Calculated properties

Q: What does DFT-PBE give for LiH₂OCl (space group Cmcm) (under biaxial strain of +1.5% in the (100) plane)?
A: The strain energy is 0.856 meV/atom and the mean in-plane stress σ∥ (positive = tensile) is 0.775 GPa.

Task: estimate the PET-MAD-S 1.6+D3(BJ) (machine-learned potential) result for Hg4Se3S (space group P-43m) (+2.4% biaxial strain in the (001) plane, other dimensions held).
Answer: strain energy 10.11 meV/atom and mean in-plane stress σ∥ (positive = tensile) 2.257 GPa

Q: What does DFT-PBEsol give for chalcopyrite CuGaSe₂ (+3% uniaxial deformation along [110], cell otherwise fixed) (remark: doubtful)?
A: The strain energy is 6.686 meV/atom.

Task: estimate the DFT-PBE result for NaRb3H4 (space group Pmmm) (+0.5% uniaxial strain along [010]).
Answer: strain energy -0.062 meV/atom and axial stress under uniaxial loading (tensile positive) 0.125 GPa

Task: estimate the GFN1-xTB (tight binding) result for TiN (under biaxial strain of +1.5% in the (110) plane).
Answer: strain energy 5.771 meV/atom and mean in-plane stress σ∥ (positive = tensile) 5.598 GPa

Q: What does MACE-MPA-0 (machine-learned potential) give for RbFeCl₃ (space group P6₃/mmc) (under biaxial strain of -2% in the (0001) plane)?
A: The strain energy is 2.762 meV/atom and the mean in-plane stress σ∥ (positive = tensile) is -0.888 GPa.

Q: What does DFT-PBEsol give for BaSrHfTiO6 (space group Pmmm) (+1.5% uniaxial strain along [001], other dimensions held)?
A: The strain energy is 3.002 meV/atom and the axial stress under uniaxial loading (tensile positive) is 4.843 GPa.

Task: estimate the MACE-MPA-0 (machine-learned potential) result for 24R-SiC (space group R3m) (under biaxial strain of +2.4% in the (0001) plane, other dimensions fixed).
Answer: strain energy 21.50 meV/atom and mean in-plane stress σ∥ (positive = tensile) 12.95 GPa

Q: What does PET-OMat-S (machine-learned potential) give for a 2D form of NbSSe (biaxial in-plane strain ε = +3%)?
A: The strain energy is 20.63 meV/atom and the mean in-plane stress (σxx + σyy)/2 (negative in compression) is 3.132 N/m.

Q: What does PET-OMat-S (machine-learned potential) give for In₂GaNAs₂ (space group Imm2) (under biaxial strain of +2.4% in the (010) plane)?
A: The strain energy is 9.120 meV/atom and the mean in-plane stress σ∥ (positive = tensile) is 2.665 GPa.

Q: What does MACE-MPA-0 (machine-learned potential) give for MnGeS₂ (space group C2/m) (under biaxial strain of -0.5% in the (001) plane)?
A: The strain energy is 0.204 meV/atom and the mean in-plane stress σ∥ (positive = tensile) is -0.349 GPa.

Task: estimate the PET-MAD-S 1.6 (machine-learned potential) result for LuAlO₃ (space group R3c) (under biaxial strain of +1.6% in the (0001) plane).
Answer: strain energy 7.699 meV/atom and mean in-plane stress σ∥ (positive = tensile) 7.587 GPa